gas-phase reaction GeCl → Ge + Cl by a collision-limit estimate on PBE0-D3(BJ) (remark: not checked against measurements) → log10 of the upper limit to the high-pressure-limit rate constant (s⁻¹) at 200 °C -28.9, log10 of the upper limit to the high-pressure-limit rate constant (s⁻¹) at 300 °C -21.3, log10 of the upper limit to the high-pressure-limit rate constant (s⁻¹) at 400 °C -15.9
gas-phase reaction WF3Cl3 → WF3Cl2 + Cl by a collision-limit estimate on CCSD(T)//PBE0-D3(BJ) (remark: not checked against measurements) → log10 of the upper limit to the high-pressure-limit rate constant (s⁻¹) at 200 °C -9.8, log10 of the upper limit to the high-pressure-limit rate constant (s⁻¹) at 300 °C -5.0, log10 of the upper limit to the high-pressure-limit rate constant (s⁻¹) at 400 °C -1.7
the gas-phase reaction YCp3(AsH3) → YCp3 + AsH3 by a collision-limit estimate on ωB97M(2)//PBE0-D3(BJ) (remark: not checked against measurements) → log10 of the upper limit to the high-pressure-limit rate constant (s⁻¹) at 200 °C 12.8
gas-phase reaction InHBr2 → InBr2 + H by a collision-limit estimate on CCSD(T)//PBE0-D3(BJ) (remark: not checked against measurements) → log10 of the upper limit to the high-pressure-limit rate constant (s⁻¹) at 200 °C -14.0, log10 of the upper limit to the high-pressure-limit rate constant (s⁻¹) at 300 °C -8.7, log10 of the upper limit to the high-pressure-limit rate constant (s⁻¹) at 400 °C -4.9
gas-phase reaction [AlMeCl2]2 → 2 AlMeCl2 by a collision-limit estimate on ωB97M-V//PBE0-D3(BJ) (remark: not checked against measurements) → log10 of the upper limit to the high-pressure-limit rate constant (s⁻¹) at 200 °C 4.5, log10 of the upper limit to the high-pressure-limit rate constant (s⁻¹) at 300 °C 6.9, log10 of the upper limit to the high-pressure-limit rate constant (s⁻¹) at 400 °C 8.6
the gas-phase reaction ZnCl(NSi2H6) → ZnCl + NSi2H6, NSi2H6: disilylamido by a collision-limit estimate on CCSD(T)//PBE0-D3(BJ) (remark: not checked against measurements) → log10 of the upper limit to the high-pressure-limit rate constant (s⁻¹) at 200 °C -25.3, log10 of the upper limit to the high-pressure-limit rate constant (s⁻¹) at 300 °C -17.6, log10 of the upper limit to the high-pressure-limit rate constant (s⁻¹) at 400 °C -12.2
gas-phase reaction AlCl2(NH2) → AlCl(NH2) + Cl by a collision-limit estimate on CCSD(T)//PBE0-D3(BJ) (remark: not checked against measurements) → log10 of the upper limit to the high-pressure-limit rate constant (s⁻¹) at 200 °C -37.2, log10 of the upper limit to the high-pressure-limit rate constant (s⁻¹) at 300 °C -27.7, log10 of the upper limit to the high-pressure-limit rate constant (s⁻¹) at 400 °C -21.1
the gas-phase reaction BaCp2 → BaCp + Cp by a collision-limit estimate on CCSD(T)//PBE0-D3(BJ) (remark: not checked against measurements) → log10 of the upper limit to the high-pressure-limit rate constant (s⁻¹) at 200 °C -22.6, log10 of the upper limit to the high-pressure-limit rate constant (s⁻¹) at 300 °C -15.5, log10 of the upper limit to the high-pressure-limit rate constant (s⁻¹) at 400 °C -10.4
gas-phase reaction AlMe3(py) → AlMe3 + pyridine, py: pyridine by a collision-limit estimate on PBE0-D3(BJ) (remark: not checked against measurements) → log10 of the upper limit to the high-pressure-limit rate constant (s⁻¹) at 200 °C 6.4, log10 of the upper limit to the high-pressure-limit rate constant (s⁻¹) at 300 °C 8.5, log10 of the upper limit to the high-pressure-limit rate constant (s⁻¹) at 400 °C 9.9
the gas-phase reaction [Ge(OiPr)2]2 → 2 Ge(OiPr)2 by a collision-limit estimate on PBE0-D3(BJ) (remark: not checked against measurements) → log10 of the upper limit to the high-pressure-limit rate constant (s⁻¹) at 200 °C 10.0, log10 of the upper limit to the high-pressure-limit rate constant (s⁻¹) at 300 °C 11.9
the gas-phase reaction YCp2(NHtBu) → YCp2 + NHtBu by a collision-limit estimate on r2SCAN-D4//PBE0-D3(BJ) (remark: not checked against measurements) → log10 of the upper limit to the high-pressure-limit rate constant (s⁻¹) at 200 °C -20.2, log10 of the upper limit to the high-pressure-limit rate constant (s⁻¹) at 300 °C -13.1, log10 of the upper limit to the high-pressure-limit rate constant (s⁻¹) at 400 °C -8.1
the gas-phase reaction CoCp(CO)(PH3) → CoCp(CO) + PH3 by a collision-limit estimate on PBE0-D3(BJ) (remark: not checked against measurements) → log10 of the upper limit to the high-pressure-limit rate constant (s⁻¹) at 200 °C 9.5, log10 of the upper limit to the high-pressure-limit rate constant (s⁻¹) at 300 °C 11.1, log10 of the upper limit to the high-pressure-limit rate constant (s⁻¹) at 400 °C 12.2
the gas-phase reaction Sn(OtBu)4 → Sn(OtBu)3 + OtBu by a collision-limit estimate on r2SCAN-D4//PBE0-D3(BJ) (remark: not checked against measurements) → log10 of the upper limit to the high-pressure-limit rate constant (s⁻¹) at 200 °C -12.0, log10 of the upper limit to the high-pressure-limit rate constant (s⁻¹) at 300 °C -6.2, log10 of the upper limit to the high-pressure-limit rate constant (s⁻¹) at 400 °C -2.1
the gas-phase reaction Sc(tBu)3 → Sc(tBu)2 + tBu by a collision-limit estimate on PBE0-D3(BJ) (remark: not checked against measurements) → log10 of the upper limit to the high-pressure-limit rate constant (s⁻¹) at 200 °C -6.1, log10 of the upper limit to the high-pressure-limit rate constant (s⁻¹) at 300 °C -1.5, log10 of the upper limit to the high-pressure-limit rate constant (s⁻¹) at 400 °C 1.8
gas-phase reaction WCl4(NH2)2 → WCl3(NH2)2 + Cl by a collision-limit estimate on ωB97M(2)//PBE0-D3(BJ) (remark: not checked against measurements) → log10 of the upper limit to the high-pressure-limit rate constant (s⁻¹) at 200 °C -5.7, log10 of the upper limit to the high-pressure-limit rate constant (s⁻¹) at 300 °C -1.6, log10 of the upper limit to the high-pressure-limit rate constant (s⁻¹) at 400 °C 1.2
gas-phase reaction MnCp(CO)2(thf) → MnCp(CO)(thf) + CO, thf: tetrahydrofuran by a collision-limit estimate on ωB97M(2)//PBE0-D3(BJ) (remark: not checked against measurements; far from the other functionals; a ground state's spin is unsure) → log10 of the upper limit to the high-pressure-limit rate constant (s⁻¹) at 200 °C -17.1, log10 of the upper limit to the high-pressure-limit rate constant (s⁻¹) at 300 °C -10.5, log10 of the upper limit to the high-pressure-limit rate constant (s⁻¹) at 400 °C -5.9
gas-phase reaction TiCl3(OAc) → TiCl3 + OAc by a collision-limit estimate on ωB97M-V//PBE0-D3(BJ) (remark: not checked against measurements) → log10 of the upper limit to the high-pressure-limit rate constant (s⁻¹) at 200 °C -22.2, log10 of the upper limit to the high-pressure-limit rate constant (s⁻¹) at 300 °C -15.0, log10 of the upper limit to the high-pressure-limit rate constant (s⁻¹) at 400 °C -10.0
gas-phase reaction Hf(hmds)(OMe)3 → Hf(OMe)3 + hmds, hmds: bis(trimethylsilyl)amido by a collision-limit estimate on ωB97M-V//PBE0-D3(BJ) (remark: not checked against measurements) → log10 of the upper limit to the high-pressure-limit rate constant (s⁻¹) at 200 °C -29.8, log10 of the upper limit to the high-pressure-limit rate constant (s⁻¹) at 300 °C -20.7, log10 of the upper limit to the high-pressure-limit rate constant (s⁻¹) at 400 °C -14.3
the gas-phase reaction TaCl4(OtBu) → TaCl3(OtBu) + Cl by a collision-limit estimate on ωB97M-V//PBE0-D3(BJ) (remark: not checked against measurements) → log10 of the upper limit to the high-pressure-limit rate constant (s⁻¹) at 200 °C -23.4, log10 of the upper limit to the high-pressure-limit rate constant (s⁻¹) at 300 °C -16.2, log10 of the upper limit to the high-pressure-limit rate constant (s⁻¹) at 400 °C -11.2
gas-phase reaction Ru(CO)4(thf) → Ru(CO)3(thf) + CO, thf: tetrahydrofuran by a collision-limit estimate on r2SCAN-D4//PBE0-D3(BJ) (remark: not checked against measurements) → log10 of the upper limit to the high-pressure-limit rate constant (s⁻¹) at 200 °C 4.4, log10 of the upper limit to the high-pressure-limit rate constant (s⁻¹) at 300 °C 6.7, log10 of the upper limit to the high-pressure-limit rate constant (s⁻¹) at 400 °C 8.4
gas-phase reaction AgCl(vtms) → AgCl + SiMe3(vinyl), vtms: vinyltrimethylsilane by a collision-limit estimate on ωB97M(2)//PBE0-D3(BJ) (remark: not checked against measurements) → log10 of the upper limit to the high-pressure-limit rate constant (s⁻¹) at 200 °C 3.3, log10 of the upper limit to the high-pressure-limit rate constant (s⁻¹) at 300 °C 5.8, log10 of the upper limit to the high-pressure-limit rate constant (s⁻¹) at 400 °C 7.7
gas-phase reaction AlMe2(OH) → AlMe2 + OH by a collision-limit estimate on ωB97M(2)//PBE0-D3(BJ) (remark: not checked against measurements) → log10 of the upper limit to the high-pressure-limit rate constant (s⁻¹) at 200 °C -43.1, log10 of the upper limit to the high-pressure-limit rate constant (s⁻¹) at 300 °C -32.6, log10 of the upper limit to the high-pressure-limit rate constant (s⁻¹) at 400 °C -25.2
gas-phase reaction HfCpEt3 → HfCpEt2 + Et by a collision-limit estimate on ωB97M-V//PBE0-D3(BJ) (remark: not checked against measurements) → log10 of the upper limit to the high-pressure-limit rate constant (s⁻¹) at 200 °C -14.5, log10 of the upper limit to the high-pressure-limit rate constant (s⁻¹) at 300 °C -8.5, log10 of the upper limit to the high-pressure-limit rate constant (s⁻¹) at 400 °C -4.3
gas-phase reaction Cu(acac)(PF3) → Cu(acac) + PF3, acac: acetylacetonato by a collision-limit estimate on PBE0-D3(BJ) (remark: not checked against measurements) → log10 of the upper limit to the high-pressure-limit rate constant (s⁻¹) at 200 °C 2.0, log10 of the upper limit to the high-pressure-limit rate constant (s⁻¹) at 300 °C 4.7, log10 of the upper limit to the high-pressure-limit rate constant (s⁻¹) at 400 °C 6.7
the gas-phase reaction Si(NEt2)(OMe)3 → Si(OMe)3 + NEt2 by a collision-limit estimate on r2SCAN-D4//PBE0-D3(BJ) (remark: not checked against measurements) → log10 of the upper limit to the high-pressure-limit rate constant (s⁻¹) at 200 °C -22.0, log10 of the upper limit to the high-pressure-limit rate constant (s⁻¹) at 300 °C -14.7, log10 of the upper limit to the high-pressure-limit rate constant (s⁻¹) at 400 °C -9.5
gas-phase reaction InMe2(acac) → InMe(acac) + Me, acac: acetylacetonato by a collision-limit estimate on ωB97M-V//PBE0-D3(BJ) (remark: not checked against measurements) → log10 of the upper limit to the high-pressure-limit rate constant (s⁻¹) at 200 °C -12.6, log10 of the upper limit to the high-pressure-limit rate constant (s⁻¹) at 300 °C -7.1, log10 of the upper limit to the high-pressure-limit rate constant (s⁻¹) at 400 °C -3.3
gas-phase reaction GeMe3(SiH3) → GeMe2(SiH3) + Me by a collision-limit estimate on ωB97M(2)//PBE0-D3(BJ) (remark: not checked against measurements) → log10 of the upper limit to the high-pressure-limit rate constant (s⁻¹) at 200 °C -17.4, log10 of the upper limit to the high-pressure-limit rate constant (s⁻¹) at 300 °C -11.1, log10 of the upper limit to the high-pressure-limit rate constant (s⁻¹) at 400 °C -6.7
gas-phase reaction AsI → As + I by a collision-limit estimate on ωB97M-V//PBE0-D3(BJ) (remark: not checked against measurements) → log10 of the upper limit to the high-pressure-limit rate constant (s⁻¹) at 200 °C -6.6, log10 of the upper limit to the high-pressure-limit rate constant (s⁻¹) at 300 °C -2.9, log10 of the upper limit to the high-pressure-limit rate constant (s⁻¹) at 400 °C -0.4
gas-phase reaction Zn(nPr)Cl → ZnCl + nPr by a collision-limit estimate on CCSD(T)//PBE0-D3(BJ) (remark: not checked against measurements) → log10 of the upper limit to the high-pressure-limit rate constant (s⁻¹) at 200 °C -15.8, log10 of the upper limit to the high-pressure-limit rate constant (s⁻¹) at 300 °C -9.8, log10 of the upper limit to the high-pressure-limit rate constant (s⁻¹) at 400 °C -5.5
the gas-phase reaction Zr(CF3)(OMe)3 → Zr(CF3)(OMe)2 + OMe by a collision-limit estimate on PBE0-D3(BJ) (remark: not checked against measurements; a species has a lower, rearranged form) → log10 of the upper limit to the high-pressure-limit rate constant (s⁻¹) at 200 °C -31.7, log10 of the upper limit to the high-pressure-limit rate constant (s⁻¹) at 300 °C -22.7, log10 of the upper limit to the high-pressure-limit rate constant (s⁻¹) at 400 °C -16.4
the gas-phase reaction BiH2Br → BiH2 + Br by a collision-limit estimate on ωB97M-V//PBE0-D3(BJ) (remark: not checked against measurements) → log10 of the upper limit to the high-pressure-limit rate constant (s⁻¹) at 200 °C -10.5, log10 of the upper limit to the high-pressure-limit rate constant (s⁻¹) at 300 °C -5.9, log10 of the upper limit to the high-pressure-limit rate constant (s⁻¹) at 400 °C -2.7
gas-phase reaction AuMe(CNMe) → AuMe + CNMe, CNMe: methyl isocyanide by a collision-limit estimate on ωB97M(2)//PBE0-D3(BJ) (remark: not checked against measurements) → log10 of the upper limit to the high-pressure-limit rate constant (s⁻¹) at 200 °C -2.2, log10 of the upper limit to the high-pressure-limit rate constant (s⁻¹) at 300 °C 1.2, log10 of the upper limit to the high-pressure-limit rate constant (s⁻¹) at 400 °C 3.6